Simulation summary

The (001) surface plane of PrRh₂Si₂ [I4/mmm, No. 139] was studied in DFT (r2SCAN), where its surface energy γ equals 1.48 J/m^2.

Within r2SCANh, Ti6Nb17MoO36 [P1] (remark: the magnetic order is undecided) is found to have a max. atomic moment of 0.55 Bohr magnetons and a saturation magnetic polarisation Js of 0.01 T.

Within DFT (r2SCAN), Nb₂Mn₃Co [P6₃/mmc, No. 194] is found to have a rigidity modulus of 95 GPa and a Young's modulus of 235 GPa.

GeMo₄S₈ [F-43m, No. 216] was studied in r2SCAN+rVV10, where its crystal density equals 5.13 g/cm3, its ΔE vs. competing phases equals 70 meV atom⁻¹ and its atomization energy per atom equals 4.90 eV per atom.